First-principles data

Within EAM (force field), L12 Pt3Ni is found to have a volume of 14 Å³/atom.
Ta4NbMoC3 (space group P3m1) was studied in hybrid DFT (HSE06), where its volume equals 14 Å³/atom.
Hf2SnS6 (space group P-3m1) (under an applied pressure of 0.5 GPa) was studied in HSE06+D3, where its volume equals 22 Å³/atom.
Hf5Hg (space group P4/mmm) was studied in MS-PBEl, where its volume equals 22 Å³/atom.
Cd3HgZn3Se7 (space group R3m) was studied in DFT (r2SCAN), where its volume equals 26 Å³/atom.
Pb2Sn2Se3Te (space group Pmmm) was studied in DFT (r2SCAN), where its volume equals 30 Å³/atom.
SrPbP (space group P4/nmm) (under an applied pressure of 4.5 GPa) was studied in optB88-vdW, where its volume equals 28 Å³/atom.
Within PET-OMat-S (machine-learned potential), TiIrPtNi (space group Pmmm) is found to have a volume of 14 Å³/atom.